Calculated properties

With r2SCAN+rVV10, we obtain for the band of the O-H stretch of hydrogen-bonded OH bonded to Hf and Si (one mode per cell) at the reacting site before the step O-HfCl3* + HCOOH → O-HfCl2(O2CH)* + HCl (earlier: HfCl4 binds at O-H and loses Cl as HCl) on α-cristobalite SiO2(101) surface with 4.9 single silanol groups per nm² (cell covering 1.6 square nanometres) a mean length of the stretching bonds of 0.978 Å, a Cartesian force constant between the bond's two atoms (along the bond) of 42.9 eV/Å² and a hydrogen-bond length from H to O of 2.15 Å.
Calculations on the Si-S pair (SiGe–SGe) in diamond-cubic Ge (Fd-3m) (at the measured lattice, charge +1, spin 1/2, about Cs symmetry, nucleus: Ge with 4 Ge at 2.44 to 2.45 Å, 6.09 Å from the atom with the most spin) with PBEsol on HSE06 geometries yield a net spin on the atom (in its Voronoi cell) of 0.019 electrons.
Calculations on a surface O atom (bonded to 2 Hf, and to C of the adsorbate; level with the adsorbate-free surface's top heavy atom) beside intact adsorbed C2H4 on clean (001)-oriented monoclinic HfO2 surface (surface coverage 0.95 nm⁻²) with r2SCAN ΔSCF on r2SCAN+rVV10 geometries (remark: its lab check passed, but had no case like this; the surface is metastable, as it has a lower form; a bond of the surface opens) yield a core-level O 1s binding energy (from the vacuum level of the adsorbate-free surface, calibrated to one measured line) of 537.06 eV, a core-level O 1s binding-energy shift (relative to the substrate's own line) of 1.01 eV, an initial-state part of the O 1s shift (relative to the substrate's own line) of 0.49 eV and a final-state (screening) part of the O 1s shift (relative to the substrate's own line) of 0.52 eV.
With BEEF-vdW on rev-vdW-DF2 geometries, we obtain for an ordered monolayer of C6H6O (R-OH → RO* + H*, R = phenyl, H* on a surface anion) on bare rutile SnO2(110) (remark: not checked against measurements; sensitive to the slab's thickness; a small difference, which magnifies errors) a reaction energy per added molecule (on going from 2.33 to 3.11 per nm², negative if favourable) of -1.0 eV and a reaction energy per added molecule (on going from 3.11 to 4.66 per nm², negative if favourable) of -0.5 eV.
Calculations on the Ge-C pair (GeZr–CO) in monoclinic ZrO2 (charge -1, spin 1/2, on the O site with 4 Zr at a mean 2.21 Å, about C1 symmetry, nucleus: Ge with 3 O at 1.81 to 1.87 Å and 1 C at 1.91 Å, part of the defect, 1.91 Å from the atom with the most spin) with HSE06 hybrid DFT (remark: this charge is never the stable one; the isotropic part lacks core polarization) yield an isotropic ⁷³Ge hyperfine coupling a of 31.1 MHz and an axial ⁷³Ge hyperfine coupling b (A∥ = a + 2b) of -0.70 MHz.
With r2SCAN+rVV10//rev-vdW-DF2, we obtain for RhH(PF3)4 on Rh(111) with 7.6 preadsorbed O atoms per nm² (1.57 nm² of surface per periodic cell) (remark: the same calculation in rev-vdW-DF2 missed its lab check on clean surfaces; an adsorbed state may be short-lived; it may split as it lands; the layer has a lower arrangement that the search missed; the search may have missed a lower arrangement of the layer; the slab's lower magnetic state isn't used) an adsorption energy (negative if bound) of -0.87 eV.
With r2SCAN molecular dynamics, we obtain for one impact of a neutral 25 eV He atom on Si(100)-2×1 fully covered by Cl-Si-Si-Cl dimers (incident along the surface normal, aim point 0.1 Å from the topmost Si, trajectory 0.75 Å from Cl (1.9 Å above the top) and 0.10 Å from a top Si, T = 0 K) (remark: one trajectory, not a mean) a greatest depth of the He (below the host's highest atom, negative above it) of 0.15 Å, a closest approach of the projectile to any Cl atom of 1.10 Å, a closest approach of the projectile to any Si atom of 0.93 Å, a greatest recoil energy of any of the slab's Si atoms of 5.63 eV and a greatest recoil energy of any of the slab's Cl atoms of 2.90 eV.
With ωB97M-V//ωB97X-D3(BJ), we obtain for the gas-phase dissociation FeCpMe(CO)2⁺ → FeCp(CO)2 + CH3⁺ (remark: not checked against measurements) a dissociation energy at 0 K of 4.32 eV.
With ωB97M-V/SMD//B3LYP-D4, we obtain for the intermediate in the aqueous cleavage of the Ga-O bond of GaCl2(H2O)-OGa(OH)2(H2O) (a cluster model of Ga2O3) by F⁻ (3 further explicit waters, etchant at 1 mol/L, a path on which the metal first binds the new group; at this point: with the bond whole and a new group other than water on the metal) a Ga-O Wiberg bond order (bond to the leaving group) of 0.54, an intrinsic atomic orbital charge on the central Ga of 1.11 e, an intrinsic atomic orbital charge on the leaving O of -0.84 e and a Ga-F Wiberg bond order (new bond) of 0.53.
With rev-vdW-DF2, we obtain for Mn diffusion along the coincidence interface of Cu(111) with two sheets of 2H-MoS2 (19:12 supercell match, relative rotation 6.6°, with the strain (-0.2% and -0.2%) applied to MoS2) (remark: the same calculation in r2SCAN missed its lab check; an idealized interface) an activation energy including any defect formation (along [-101]) of 1.28 eV, an activation energy including any defect formation (along [1-21]) of 1.28 eV, an activation energy in the easiest direction minus the bulk's of -0.52 eV and an activation energy in the easiest direction minus the bulk's, plus the segregation energy of -0.57 eV.
With DFT-LDA, we obtain for a bilayer of GaSe-type GaInS2 (S-Ga-In-S from the bottom) on SnSe2 in AbC BaaB stacking (sites labeled bottom to top, uppercase for anions and lowercase for cations, strained to the same lattice parameter) (remark: not checked against measurements) a valence band maximum relative to the vacuum above of -6.316 eV and a conduction band minimum relative to the vacuum above of -5.745 eV.
Calculations on (CH3)3CNH2* → CH3C(CH2)(CH3)NH2* + H* on Mo(110) precovered with 10.7 CO/nm² (1.12 nm² of surface per periodic cell) with harmonic transition-state theory on r2SCAN+rVV10//rev-vdW-DF2 (remark: the same calculation in rev-vdW-DF2 missed its lab check on clean surfaces' barriers; may be too fast, as any rise to the separated fragments isn't counted) yield a log10 of the forward rate constant in s⁻¹ (200 °C) of 7.8, a log10 of the forward rate constant in s⁻¹ (300 °C) of 8.1 and a log10 of the forward rate constant in s⁻¹ (400 °C) of 8.3.
With PBEsol ΔSCF on HSE06 geometries, we obtain for a Ga atom (bonded to 4 O at 1.78 to 2.08 Å; 4.5 Å from the defect's centre; 1.2 Å into the β-Ga2O3 from the interface) at interstitial H (charge +1; 0.3 Å into the β-Ga2O3 from the interface) in a stack of a-SiO2/β-Ga2O3(-201) (remark: atoms' shifts narrowly missed their lab check; one small model of the interface; a lower structure may be missing) a core-level Ga 2p binding-energy shift (relative to the mean line inside the β-Ga2O3 without the defect) of 0.75 eV, an initial-state part of the Ga 2p shift (relative to the mean line inside the β-Ga2O3 without the defect) of 0.79 eV and a final-state (screening) part of the Ga 2p shift (relative to the mean line inside the β-Ga2O3 without the defect) of -0.04 eV.
Calculations on intact adsorbed SiMe3(NHSiMe3) on clean hexagonal La2O3(0001) (surface coverage 0.83 nm⁻²) with r2SCAN on r2SCAN+rVV10 geometries yield a shift of the vacuum level by the adsorbate (relative to the adsorbate-free surface) of -0.33 eV.
Calculations on the H-W pair (H_i–W_Hf) in ZrHfO4 (Pc) (polar orthorhombic phase, Hf and Zr in alternate (001) planes, charge 0, spin 1/2, about C1 symmetry, nucleus: Hf with 7 O at 2.04 to 2.28 Å, 3.82 Å from the atom with the most spin) with DD-PBE0 on HSE06 geometries yield a net spin on the atom (in its Voronoi cell) of 0.003 electrons.
Calculations on an anatase TiO2 supercell of 16 formula units with 3 V and 1 Li substituting for Ti (most stable configuration found, fully relaxed cell, P1 symmetry) with r2SCAN+rVV10 (remark: not checked against measurements) yield a largest displacement of O from its ideal site of 0.32 Å.
Calculations on substitutional Br on the O site (BrO) in bixbyite In2O3 (total spin moment of 1 μB in the +2 charge state and 0 μB in the +1 charge state) with DD-r2SCAN + one-dimensional multiphonon theory with HSE06 coupling (remark: other routes probably dominate; such values missed their lab check badly, and real capture can be far faster) yield a direct multiphonon capture cross-section at 300 K (electron capture at charge +2) of 2.1e-18 cm².
With HSE06 on r2SCAN geometries, we obtain for the nearest metal to an H on metal at an O vacancy holding one H (charge -1; with two electrons trapped on metals) in amorphous In-Ga-Zn oxide (In:Ga:Zn = 3:1:2) (remark: such values missed their lab check; a learned potential made the glass; most sites may ionize in a larger cell; most sites are probably less stable than at charge +1) a size of the quadrupole coupling C_Q of ⁷¹Ga (highest of 4 sites where that is Ga) of 27.8 MHz and a scatter (1σ) of the size of the quadrupole coupling C_Q of ⁷¹Ga (over 4 sites where that is Ga) of 2.8 MHz.
With DD-PBE0 on HSE06 geometries, we obtain for substitutional vanadium on the Si site neighboring substitutional F on the C site in 4H-SiC (4H polytype, charge 0, spin 1, on the hexagonal site of Si and the quasi-cubic site of C, about Cs symmetry, nucleus: V with 1 F at 1.95 Å and 3 C at 1.99 to 2.01 Å, part of the defect and with the most spin) a net spin on the atom (in its Voronoi cell) of 1.818 electrons.
Calculations on a surface Zn atom (bonded to 4 O; 1.2 Å below the adsorbate-free surface's top heavy atom; one of 3 alike) beside reacted B2H6 (rearranged) on hydroxylated wurtzite ZnO(0001), with 5.6 bridging OH per nm² (coverage 0.92 per nm²) with r2SCAN ΔSCF on r2SCAN+rVV10 geometries (remark: its lab check passed, but had no case like this; the slab has an unscreened polarization field; the slab's own field lowers the top's lines by roughly 0.2 eV against the substrate's; its calibration, in a metal, may not carry over; other products may be lower) yield a core-level Zn 2p3/2 binding energy (from the vacuum level of the adsorbate-free surface, calibrated to one measured line) of 1024.55 eV.
With RPBE//rev-vdW-DF2, we obtain for SiH3SiH2 adsorbed on Ru(10-15) precovered with 5.9 Si per nm² (1.35 nm² cell) (remark: the same calculation in rev-vdW-DF2 missed its lab check on clean surfaces; an adsorbate has partly split; an adsorbed state may be short-lived; the clean surface was searched harder than the layer) a change in adsorption energy from the clean surface (positive if weaker) of 0.35 eV.
Calculations on the aqueous oxidation of the Si-Si bond of Si(OH)-Si at a corner of a ten-atom cage cut from silicon and capped with H, as on a (111) face (a cluster model of silicon) by H2O2 with F⁻ (stepwise oxidation by 1 molar preassociated etchant with 3 added explicit waters) with r2SCAN-D4/SMD//B3LYP-D4 (remark: this method missed its lab check) yield a Gibbs energy of the reactant complex relative to the separated reactants (25 °C) of 5.0 kJ/mol, a Gibbs energy of the intermediate relative to the separated reactants (adduct, 25 °C) of 45.8 kJ/mol, a Gibbs energy of the second transition state relative to the separated reactants (Si-O forms, Si-Si breaks, O-O breaks and H transfer, 25 °C) of 37.0 kJ/mol and a Gibbs energy of the product complex relative to the separated reactants (25 °C) of -481.3 kJ/mol.
Calculations on OH on S's site in free-standing monolayer MoSSe (Janus 2H) with dielectric-dependent range-separated hybrid r2SCAN (remark: depends on the cell's size; a charge is only barely stable; such values missed their lab check) yield a transition level above valence band (0/-1) of 2.46 eV, a transition level below conduction band (0/-1) of 0.14 eV and a transition level relative to the vacuum level (0/-1) of -3.88 eV.
Calculations on a cluster of 5 W atoms on the clean rutile TiO2(110) surface (not reacted with the substrate) with r2SCAN+rVV10 (remark: this method missed its lab check; the program warned about an electronic state; depends on the slab's thickness; the flat form isn't level) yield an energy of the heaped or upright form less the flat-lying form of -1.83 eV.